Within r²SCAN+rVV10, SnCdMg2Cl8 (space group P2/m) is found to have a m_e* of 1.00 m_e.
InGaMo2O8 (space group P-3m1) was studied in r²SCAN+U, where its m_e* equals 2.90 m_e.
Within r2SCAN, Bi2Rh2NbLa (space group Pmn21) is found to have a m_e* of 0.62 m_e.
YKPo2 (space group R-3m) was studied in r²SCAN+rVV10, where its m_e* equals 0.50 m_e.
Within r2SCAN, AuPdF5 (space group C2/c) is found to have a m_e* of 1.40 m_e.
Within r2SCAN, α-PbO2-type SnO2 is found to have a m_e* of 0.21 m_e. As measured, SnO2 (rutile, P42/mnm) has an electron mass of 0.24 m_e.
HgTl3Rb3F8 (space group R-3m) was studied in r2SCAN, where its m_e* equals 0.80 m_e.
Within r²SCAN+rVV10, C7H16B9N (space group Cc) is found to have a m_e* of 14.00 m_e.
ZrSr3Si2O9 (space group P21/c) was studied in r2SCAN, where its m_e* equals 2.00 m_e.
TiLi2K2S4 (space group P42/mcm) was studied in r2SCAN, where its m_e* equals 2.50 m_e.
Within r2SCAN, NaCsSeO4 (space group P63) is found to have a m_e* of 0.56 m_e.
Within r²SCAN+rVV10, ZrAg3RbSe4 (space group P-43m) is found to have a m_e* of 0.31 m_e.
Within r²SCAN+U, MnLa3SrLiO8 (space group Amm2) is found to have a m_e* of 5.50 m_e.
Within r2SCAN, Al2O3 (space group Pm) is found to have a m_e* of 0.45 m_e.
Within r2SCAN, AlBiCaO4 (space group Cmcm) is found to have a m_e* of 0.94 m_e.
Zr9LaO20 (space group P1) was studied in r2SCAN, where its m_e* equals 11.00 m_e.